First-principles data

Calculations on a surface O atom (bonded to 2 H and 2 Al; donating an H bond to Br, donating 2 H bonds to O; level with the adsorbate-free surface's top heavy atom) beside reacted HBr (split into Br (with no bond to the surface) and H (on O)) on hydroxylated alpha-phase Al2O3 (0001) with 15.3 × 10¹⁴ bridging OH groups per cm² (θ = 0.73 nm⁻²) with PBEsol ΔSCF on r2SCAN+rVV10 geometries (remark: its lab check passed, but had no case like this; other products may be lower) yield a core-level O 1s binding energy (from the vacuum level of the adsorbate-free surface, calibrated to one measured line) of 537.35 eV and a core-level O 1s binding-energy shift (relative to the substrate's own line) of 3.01 eV.
With r2SCAN ΔSCF on r2SCAN+rVV10 geometries, we obtain for a surface O atom (bonded to 3 Si; 3.6 Å below the adsorbate-free surface's top heavy atom) beside intact adsorbed BF3 on dehydrated amorphous SiO2 with strained, exposed Si sites and 1.4 free OH/nm² (θ = 0.69 nm⁻²) (remark: its lab check passed, but had no case like this; one small patch, and a learned potential made the glass; the surface is metastable, as it has a lower form; at best metastable, as a reacted form is lower) a core-level O 1s binding energy (from the vacuum level of the adsorbate-free surface, calibrated to one measured line) of 539.36 eV, a core-level O 1s binding-energy shift (relative to the substrate's own line) of 1.20 eV, an initial-state part of the O 1s shift (relative to the substrate's own line) of 1.71 eV and a final-state (screening) part of the O 1s shift (relative to the substrate's own line) of -0.51 eV.